Simulation summary

* cubic gold (Au) (Fm-3m, no. 225), F at a vacancy trap site, equilibrium vacancies, 1 bar HF + 1 bar H2, compound formation excluded: PBEsol on rescaled r²SCAN geometries (remark: not checked against measurements; it has a very soft mode at the vacancy, so its vibrations are rough) log₁₀ c_eq (dissolved F atoms per host atom, T = 100 °C) -30.8, log₁₀ c_eq (dissolved F atoms per host atom, T = 400 °C) -18.2, log₁₀ c_eq (dissolved F atoms per host atom, T = 800 °C) -12.3
* cubic titanium(IV) carbide (TiC) (Fm-3m, no. 225), fluorine in an interstitial position, F_C plus the kicked-out C atom, p_HF = p_H2 = 1 bar, competing compounds not considered: PBEsol on rescaled r²SCAN geometries (remark: not checked against measurements) log₁₀ c_eq (dissolved F atoms per host atom, T = 100 °C) -30.1, log₁₀ c_eq (dissolved F atoms per host atom, T = 400 °C) -18.5, log₁₀ c_eq (dissolved F atoms per host atom, T = 800 °C) -13.0